compound	space group	case	functional	remark	Si-29 contact hyperfine constant [MHz]	A$_{dip}$(²⁹Si) (A∥ = A$_{iso}$ + 2A_dip) [MHz]
diamond cubic Si	Fd$\bar{3}$m, no. 227	complex formed by Ga at a substitutional site and Sn at a substitutional site, charge 0, spin 1/2, about C3v symmetry, nucleus: Si with 4 Si at 2.35 to 2.36 Å, 7.74 Å from the atom with the most spin, mean of 3 alike	HSE06	probably depends on the cell's size; the isotropic part lacks core polarization	-3.02	-1.77